First-principles data

TiW (Imma)
functional: DFT-PBEsol
room-temperature resistivity: 20.9 μΩ·cm

Ag2AsS3 (Imm2), -1.5% biaxial strain in the (100) plane
functional: hybrid DFT (HSE06)
remark: doubtful: it relaxed to a cell whose proportions differ from the given one's by over 8%
cell volume per atom: 22.6 Å^3/atom